| compound | system | functional | remark | ¹⁷O QCC (C_Q) [MHz] | electric field gradient asymmetry parameter |
|---|---|---|---|---|---|
| a-InGaZnO$_{4}$ (low density, 5.24 g/cc) | O atom (bonded to 2 In and 1 Ga; 3.32 Å from the defect) at an O vacancy holding two H (charge +2; as one H on metal and a hydroxyl; the missing O was bonded to 2 In and 2 Zn; nearest metals Zn at 1.9 Å, Zn at 2.0 Å, In at 2.3 Å, In at 2.7 Å and Ga at 3.5 Å) | DFT-r2SCAN | such values missed their lab check; a learned potential made the glass | 4.76 | 0.25 |